Relaxed structures from a DFT study of PH3 adsorbed on α-quartz SiO2(0001) with 9.7 F per nm²

They can include metastable forms and reference structures, such as a clean host or a free molecule. Learned potentials proposed many of the starting structures, and made any amorphous part.

A slab (F14H17O70PSi35), relaxed in r2SCAN+rVV10 with the first 56 atoms held:
137
Lattice="12.8783 0 0 -6.4392 11.153 0 0 0 27" pbc="T T F"
O 4.898 0.035 5
H 0.004 0.703 5.009
O 0.299 1.628 5
H 8.283 2.296 5.009
O 8.578 3.221 5
H 3.683 3.89 5.009
O 3.978 4.815 5
H -0.916 5.483 5.009
O -0.621 6.408 5
H 7.363 7.076 5.009
O 7.658 8.001 5
H 2.764 8.669 5.009
O 3.058 9.595 5
H -1.836 10.263 5.009
H 6.634 0.006 5.192
H 2.035 1.599 5.192
H 10.314 3.192 5.192
H 5.714 4.786 5.192
H 1.115 6.379 5.192
H -3.485 7.972 5.192
H 4.794 9.565 5.192
O 7.541 0.274 5.441
O 2.942 1.867 5.441
O -1.658 3.46 5.441
O 6.621 5.053 5.441
O 2.022 6.647 5.441
O -2.578 8.24 5.441
O 5.701 9.833 5.441
Si 4.106 0.968 6.098
Si -0.493 2.562 6.098
Si 7.786 4.155 6.098
Si 3.187 5.748 6.098
Si -1.413 7.341 6.098
Si 6.866 8.935 6.098
Si 2.267 10.528 6.098
O 9.677 0.513 6.697
O 5.077 2.107 6.697
O 0.478 3.7 6.697
O 8.757 5.293 6.697
O 4.157 6.887 6.697
O -0.442 8.48 6.697
O -5.042 10.073 6.697
O -0.869 1.538 7.291
O 7.41 3.131 7.291
O 2.81 4.724 7.291
O -1.789 6.317 7.291
O 6.49 7.911 7.291
O 1.891 9.504 7.291
O -2.709 11.097 7.291
Si 10.744 0.739 7.89
Si 6.144 2.333 7.89
Si 1.545 3.926 7.89
Si -3.054 5.519 7.89
Si 5.224 7.113 7.89
Si 0.625 8.706 7.89
Si -3.974 10.299 7.89
O 6.64 0.922 8.493
O 2.043 2.514 8.489
O 10.318 4.107 8.492
O 5.719 5.701 8.488
O 1.122 7.294 8.49
O -3.477 8.887 8.49
O 4.798 10.48 8.49
O 10.045 1.575 9.086
O 5.448 3.171 9.086
O 0.847 4.762 9.086
O 9.126 6.355 9.086
O 4.524 7.949 9.086
O -0.07 9.542 9.087
O -4.676 11.134 9.084
Si 1.714 1.476 9.684
Si 9.992 3.07 9.688
Si 5.398 4.666 9.687
Si 0.796 6.258 9.687
Si -3.804 7.85 9.686
Si 4.473 9.444 9.688
Si -0.126 11.037 9.689
O 4.842 0.139 10.296
O 0.247 1.743 10.294
O 8.528 3.335 10.309
O 3.932 4.93 10.305
O -0.67 6.524 10.301
O 7.608 8.115 10.3
O 3.01 9.713 10.309
O 7.398 0.076 10.873
O 2.799 1.663 10.865
O -1.795 3.262 10.866
O 6.49 4.869 10.861
O 1.885 6.449 10.866
O -2.717 8.042 10.866
O 5.565 9.637 10.863
Si 4.111 0.96 11.484
Si -0.487 2.557 11.484
Si 7.787 4.151 11.494
Si 3.193 5.745 11.49
Si -1.409 7.338 11.488
Si 6.872 8.932 11.486
Si 2.269 10.527 11.495
O 9.682 0.505 12.111
O 5.09 2.091 12.078
O 0.49 3.687 12.095
O 8.768 5.274 12.113
O 4.165 6.879 12.101
O -0.435 8.472 12.098
O -5.032 10.064 12.095
O -0.861 1.539 12.679
O 7.385 3.144 12.682
O 2.811 4.734 12.687
O -1.787 6.326 12.685
O 6.492 7.921 12.684
O 1.886 9.517 12.693
O -2.707 11.104 12.685
Si 10.825 0.632 13.238
Si 1.611 3.833 13.242
Si -2.975 5.412 13.246
Si 5.291 7.025 13.244
Si 0.684 8.617 13.246
Si -3.91 10.208 13.241
Si 6.176 2.27 13.258
F 2.179 2.421 13.638
F 10.498 4.004 13.619
F 5.861 5.614 13.642
F 1.253 7.205 13.643
F -3.346 8.794 13.64
F 4.956 10.366 13.608
F 6.731 0.867 13.703
F 5.464 2.923 14.486
F 0.982 4.457 14.529
F 4.667 7.653 14.532
F 0.056 9.242 14.533
F -4.537 10.835 14.528
F 10.232 1.235 14.553
F 9.3 6.027 14.55
P 8.318 3.186 16.205
H 9.654 3.506 16.55
H 8.302 2.008 16.994
H 7.758 3.99 17.23

A slab (F14H17O70PSi35), relaxed in r2SCAN+rVV10 with the first 56 atoms held:
137
Lattice="12.8783 0 0 -6.4392 11.153 0 0 0 27" pbc="T T F"
O 4.898 0.035 5
H 0.004 0.703 5.009
O 0.299 1.628 5
H 8.283 2.296 5.009
O 8.578 3.221 5
H 3.683 3.89 5.009
O 3.978 4.815 5
H -0.916 5.483 5.009
O -0.621 6.408 5
H 7.363 7.076 5.009
O 7.658 8.001 5
H 2.764 8.669 5.009
O 3.058 9.595 5
H -1.836 10.263 5.009
H 6.634 0.006 5.192
H 2.035 1.599 5.192
H 10.314 3.192 5.192
H 5.714 4.786 5.192
H 1.115 6.379 5.192
H -3.485 7.972 5.192
H 4.794 9.565 5.192
O 7.541 0.274 5.441
O 2.942 1.867 5.441
O -1.658 3.46 5.441
O 6.621 5.053 5.441
O 2.022 6.647 5.441
O -2.578 8.24 5.441
O 5.701 9.833 5.441
Si 4.106 0.968 6.098
Si -0.493 2.562 6.098
Si 7.786 4.155 6.098
Si 3.187 5.748 6.098
Si -1.413 7.341 6.098
Si 6.866 8.935 6.098
Si 2.267 10.528 6.098
O 9.677 0.513 6.697
O 5.077 2.107 6.697
O 0.478 3.7 6.697
O 8.757 5.293 6.697
O 4.157 6.887 6.697
O -0.442 8.48 6.697
O -5.042 10.073 6.697
O -0.869 1.538 7.291
O 7.41 3.131 7.291
O 2.81 4.724 7.291
O -1.789 6.317 7.291
O 6.49 7.911 7.291
O 1.891 9.504 7.291
O -2.709 11.097 7.291
Si 10.744 0.739 7.89
Si 6.144 2.333 7.89
Si 1.545 3.926 7.89
Si -3.054 5.519 7.89
Si 5.224 7.113 7.89
Si 0.625 8.706 7.89
Si -3.974 10.299 7.89
O 6.64 0.922 8.491
O 2.041 2.514 8.489
O 10.317 4.107 8.492
O 5.72 5.702 8.489
O 1.122 7.294 8.49
O -3.478 8.887 8.49
O 4.8 10.48 8.49
O 10.045 1.575 9.086
O 5.447 3.17 9.086
O 0.848 4.762 9.086
O 9.126 6.356 9.086
O 4.525 7.949 9.086
O -0.072 9.541 9.086
O -4.675 11.134 9.084
Si 1.713 1.477 9.685
Si 9.992 3.07 9.689
Si 5.396 4.665 9.687
Si 0.797 6.258 9.687
Si -3.804 7.851 9.687
Si 4.474 9.444 9.687
Si -0.127 11.037 9.687
O 4.843 0.142 10.297
O 0.247 1.743 10.299
O 8.528 3.332 10.31
O 3.931 4.929 10.304
O -0.668 6.524 10.303
O 7.609 8.116 10.302
O 3.009 9.711 10.305
O 7.399 0.077 10.868
O 2.801 1.667 10.864
O -1.795 3.263 10.865
O 6.487 4.861 10.864
O 1.887 6.451 10.865
O -2.714 8.044 10.865
O 5.564 9.637 10.865
Si 4.111 0.963 11.483
Si -0.486 2.559 11.487
Si 7.79 4.153 11.493
Si 3.194 5.746 11.49
Si -1.406 7.341 11.488
Si 6.872 8.934 11.488
Si 2.27 10.528 11.49
O 9.684 0.508 12.098
O 5.092 2.095 12.079
O 0.489 3.69 12.095
O 8.769 5.282 12.102
O 4.169 6.878 12.099
O -0.431 8.475 12.096
O -5.03 10.067 12.095
O -0.866 1.546 12.684
O 7.398 3.149 12.693
O 2.811 4.735 12.687
O -1.786 6.332 12.687
O 6.492 7.925 12.687
O 1.89 9.52 12.69
O -2.707 11.11 12.686
Si 10.812 0.646 13.239
Si 6.189 2.259 13.248
Si 1.61 3.837 13.244
Si -2.982 5.427 13.244
Si 5.291 7.027 13.245
Si 0.688 8.621 13.245
Si -3.909 10.212 13.242
F 2.178 2.424 13.638
F 10.473 4.014 13.628
F 5.863 5.616 13.643
F 1.256 7.208 13.64
F -3.343 8.798 13.637
F 4.939 10.384 13.629
F 6.755 0.854 13.671
F 10.193 1.267 14.533
F 5.516 2.901 14.502
F 0.982 4.463 14.529
F 9.274 6.046 14.536
F 4.664 7.653 14.531
F 0.06 9.248 14.53
F -4.536 10.838 14.529
H 8.348 3.403 15.29
H 7.906 1.761 16.44
P 8.431 3.061 16.663
H 7.153 3.607 16.948

A slab (F14H17O70PSi35), relaxed in r2SCAN+rVV10 with the first 56 atoms held:
137
Lattice="12.8783 0 0 -6.4392 11.153 0 0 0 27" pbc="T T F"
O 4.898 0.035 5
H 0.004 0.703 5.009
O 0.299 1.628 5
H 8.283 2.296 5.009
O 8.578 3.221 5
H 3.683 3.89 5.009
O 3.978 4.815 5
H -0.916 5.483 5.009
O -0.621 6.408 5
H 7.363 7.076 5.009
O 7.658 8.001 5
H 2.764 8.669 5.009
O 3.058 9.595 5
H -1.836 10.263 5.009
H 6.634 0.006 5.192
H 2.035 1.599 5.192
H 10.314 3.192 5.192
H 5.714 4.786 5.192
H 1.115 6.379 5.192
H -3.485 7.972 5.192
H 4.794 9.565 5.192
O 7.541 0.274 5.441
O 2.942 1.867 5.441
O -1.658 3.46 5.441
O 6.621 5.053 5.441
O 2.022 6.647 5.441
O -2.578 8.24 5.441
O 5.701 9.833 5.441
Si 4.106 0.968 6.098
Si -0.493 2.562 6.098
Si 7.786 4.155 6.098
Si 3.187 5.748 6.098
Si -1.413 7.341 6.098
Si 6.866 8.935 6.098
Si 2.267 10.528 6.098
O 9.677 0.513 6.697
O 5.077 2.107 6.697
O 0.478 3.7 6.697
O 8.757 5.293 6.697
O 4.157 6.887 6.697
O -0.442 8.48 6.697
O -5.042 10.073 6.697
O -0.869 1.538 7.291
O 7.41 3.131 7.291
O 2.81 4.724 7.291
O -1.789 6.317 7.291
O 6.49 7.911 7.291
O 1.891 9.504 7.291
O -2.709 11.097 7.291
Si 10.744 0.739 7.89
Si 6.144 2.333 7.89
Si 1.545 3.926 7.89
Si -3.054 5.519 7.89
Si 5.224 7.113 7.89
Si 0.625 8.706 7.89
Si -3.974 10.299 7.89
O 6.637 0.921 8.49
O 2.041 2.515 8.493
O 10.322 4.107 8.489
O 5.718 5.701 8.491
O 1.12 7.294 8.488
O -3.477 8.887 8.489
O 4.802 10.481 8.49
O 10.042 1.574 9.084
O 5.445 3.169 9.086
O 0.849 4.764 9.086
O 9.126 6.355 9.086
O 4.526 7.949 9.086
O -0.075 9.542 9.086
O -4.669 11.134 9.087
Si 1.713 1.477 9.689
Si 9.993 3.069 9.684
Si 5.392 4.664 9.688
Si 0.798 6.259 9.687
Si -3.803 7.851 9.686
Si 4.475 9.444 9.686
Si -0.127 11.037 9.687
O 4.849 0.152 10.309
O 0.242 1.732 10.296
O 8.526 3.337 10.294
O 3.929 4.929 10.309
O -0.667 6.523 10.305
O 7.609 8.117 10.301
O 3.008 9.709 10.3
O 7.404 0.077 10.863
O 2.799 1.669 10.872
O -1.8 3.256 10.865
O 6.484 4.856 10.865
O 1.89 6.462 10.861
O -2.715 8.043 10.866
O 5.562 9.635 10.866
Si 4.108 0.967 11.494
Si -0.489 2.552 11.484
Si 7.792 4.151 11.484
Si 3.187 5.744 11.494
Si -1.407 7.338 11.489
Si 6.87 8.931 11.488
Si 2.272 10.525 11.486
O 9.686 0.505 12.095
O 5.082 2.098 12.111
O 0.491 3.683 12.079
O 8.768 5.281 12.094
O 4.168 6.867 12.114
O -0.434 8.472 12.101
O -5.034 10.064 12.098
O -0.867 1.543 12.685
O 7.417 3.133 12.679
O 2.786 4.736 12.681
O -1.789 6.328 12.687
O 6.492 7.919 12.684
O 1.892 9.515 12.684
O -2.713 11.11 12.693
Si 10.808 0.648 13.241
Si 6.225 2.226 13.238
Si -2.989 5.427 13.241
Si 5.304 7.006 13.246
Si 0.691 8.618 13.244
Si -3.915 10.21 13.246
Si 1.578 3.862 13.257
F 6.795 0.807 13.608
F 10.457 4.014 13.638
F 5.897 5.597 13.62
F 1.261 7.208 13.642
F -3.346 8.798 13.642
F 4.932 10.386 13.64
F 2.133 2.459 13.702
F 10.182 1.275 14.528
F 0.867 4.514 14.487
F 9.261 6.051 14.528
F 0.067 9.246 14.531
F -4.543 10.835 14.533
F 5.63 2.829 14.552
F 4.701 7.622 14.551
P 3.72 4.775 16.205
H 5.056 5.087 16.561
H 3.703 3.58 16.967
H 3.157 5.556 17.245
